First-principles data

* Cu3PtSr2Sb4 (space group P-4m2, tetragonal): r2SCAN Sr 4d partial density of states at the Fermi level per eV per Sr atom 0.25, Pt 5d partial density of states at the Fermi level per eV per Pt atom 0.43, Cu 3d partial density of states at the Fermi level per eV per Cu atom 0.13, Sb 5s partial density of states at the Fermi level per eV per Sb atom 0.035, Sb 5p partial density of states at the Fermi level per eV per Sb atom 0.47
* B2 CdTm: r2SCAN Tm 5d partial density of states at the Fermi level per eV per Tm atom 1.06, Cd 4d partial density of states at the Fermi level per eV per Cd atom 0.020
* RuV2Ge (space group P2_1/m, monoclinic): r2SCAN V 3d partial density of states at the Fermi level per eV per V atom 0.95, Ru 4d partial density of states at the Fermi level per eV per Ru atom 0.56, Ge 4s partial density of states at the Fermi level per eV per Ge atom 0.012, Ge 4p partial density of states at the Fermi level per eV per Ge atom 0.074
* Al3AgY (space group I4mm, tetragonal): r2SCAN Y 4d partial density of states at the Fermi level per eV per Y atom 0.39, Ag 4d partial density of states at the Fermi level per eV per Ag atom 0.029, Al 3p partial density of states at the Fermi level per eV per Al atom 0.15
* Al8Mg (space group I4/mmm, tetragonal): r2SCAN Al 3p partial density of states at the Fermi level per eV per Al atom 0.24
* Y3ZnAl3Si2 (space group P-62m): r2SCAN Y 4d partial density of states at the Fermi level per eV per Y atom 0.64, Zn 3d partial density of states at the Fermi level per eV per Zn atom 0.023, Al 3p partial density of states at the Fermi level per eV per Al atom 0.22, Si 3p partial density of states at the Fermi level per eV per Si atom 0.23
* IrRhCo2 (space group I-4m2, tetragonal): r2SCAN Co 3d partial density of states at the Fermi level per eV per Co atom 1.00, Rh 4d partial density of states at the Fermi level per eV per Rh atom 1.08, Ir 5d partial density of states at the Fermi level per eV per Ir atom 1.21
* Ti3IrN (space group Cmcm): r2SCAN Ti 3d partial density of states at the Fermi level per eV per Ti atom 0.46, Ir 5d partial density of states at the Fermi level per eV per Ir atom 0.17, N 2p partial density of states at the Fermi level per eV per N atom 0.026